cubic SrTiO3 (Pm-3m), La substituting for Sr, 25% La by r2SCANh → calculated HOMO-LUMO gap 0.000 eV